Calculated properties

We ran DFT (r2SCAN) on Y6CdIn5 (Cmmm) and found that its E_f is -0.60 eV per atom.
When Be1 Se2 (#58) is calculated with DFT (r2SCAN), the cell volume per atom is 17.8 Å3/atom.
When Li2CdSiTe4 (I-42m) (-1.5% uniaxial strain along [001]) is calculated with hybrid DFT (HSE06), the cell length a is 6.240 Å, the c-axis lattice parameter is 12.44 Å, the density is 4.559 g/cc, the average nearest-neighbor distance is 2.611 Å, the shortest Li–neighbor distance in the first coordination shell is 2.714 Å and the distance from lithium to the furthest atom in its first coordination sphere is 2.714 Å.
When Pt7Co (I4/mmm) is calculated with DFT-PBEsol (remark: not the ground state), the B0 is 278 GPa.
We ran DFT (r2SCAN) on Br5 S1 Ta1 Tl2 (#107) (remark: doubtful) and found that its hole effective mass (harmonic mean over directions) is 1.363 m_e.
We ran BLYP on Co1 Rh4 (#87) (on the lattice of IrRh4) and found that its theoretical energy band gap is 0.00 eV.
We ran DFT-PBEsol on Be1 Cd1 Pb2 S4 (#156) and found that its hole effective mass (harmonic mean over directions) is 1.014 m_e.
We ran hybrid DFT (HSE06) on Cu3 Fe1 Ni3 (#107) (remark: doubtful: it relaxed to a cell whose proportions differ from the given one's by over 8%) and found that its theoretical energy band gap is 0.00 eV.
When Cd2 F5 K1 (#71) is calculated with DFT-PBEsol (remark: doubtful), the hole effective mass (harmonic mean over directions) is 7.639 m_e.
When Mg3 Te4 Y1 (#65) (+1% biaxial strain in the (001) plane) is calculated with DFT-PBEsol, the cell volume per atom is 27.1 Å3/atom.
When Ga4 S1 Se3 (#186) is calculated with DFT (LDA), the hole effective mass (harmonic mean over directions) is 0.265 m_e.
We ran PBEsol+SOC on Ag1 Ni1 (#51) (spins alternating (010) planes) (remark: doubtful) and found that its near-Fermi-level density of states (DOS, window half-width ≈ 0.4 eV) is 1.726 states/eV per atom, its max. atomic spin moment ms is 0.001 μB and its energy with respect to the ferromagnetically initialized state is 3.91 meV per Ni atom.
We ran PBEsol+D3+SOC on Ag2 Au1 (#71) and found that its theoretical energy band gap is 0.00 eV.
When Nb10Si7 (P-31m) is calculated with hybrid DFT (HSE06), the theoretical energy band gap is 0.00 eV.
When C1 N3 V1 Zr3 (#123) is calculated with MS-PBEl (remark: not the ground state), the E_f is -1.32 eV per atom.
When Hf4CoSe8 (C2/m) is calculated with PET-OMat-S (machine-learned potential), the cell volume per atom is 22.7 Å3/atom.
We ran DFT (r2SCAN) on Br6 Cs2 Hg1 Pd1 (#139) (-2% uniaxial strain along [100]) and found that its theoretical energy band gap is 1.07 eV.
When Ba1 Ge1 Hg1 Sr1 (#216) is calculated with DFT (LDA), the near-Fermi-level density of states (DOS, window half-width ≈ 0.4 eV) is 0.255 states/eV per atom.
We ran DFT (LDA) on a two-dimensional structure of zirconium triselenide (ZrSe₃) and found that its near-Fermi-level density of states (DOS, window half-width ≈ 0.2 eV) is 0.154 states/eV per atom.
We ran DFT-PBEsol on Mg5 Se4 Te1 (#71) (+2% biaxial strain in the (100) plane) and found that its hole effective mass (harmonic mean over directions) is 0.400 m_e, its total energy per atom referenced to zero strain is 6.583 meV atom⁻¹ and its ⟨σ∥⟩ (tension positive) is 2.448 GPa.
When Au5 Cd1 Pd6 (#10) is calculated with rev-vdW-DF2 (remark: doubtful: the average over energy may be far from the value at the Fermi level itself, and can even change the other way), the near-Fermi-level density of states (DOS, window half-width ≈ 0.4 eV) is 0.720 states/eV per atom.
When C₄H₁₂F₄O₂Se₂Sn₂ (#2) is calculated with B1WC, the theoretical minimum vertical band gap is 5.073 eV.
When Hf1 N2 V2 (#71) (on the lattice of HfTi2N2) is calculated with r2SCAN+SOC, the near-Fermi-level density of states (DOS, window half-width ≈ 0.2 eV) is 0.756 states/eV per atom.
When Ga2 S2 Se1 Te1 Zn1 (#1) (+1.6% uniaxial strain along [001]) is calculated with DFT-PBEsol, the median ħω of optical transitions is 4.767 eV, the total energy per atom referenced to zero strain is 1.379 meV atom⁻¹ and the uniaxial stress σ (positive in tension) is 1.248 GPa.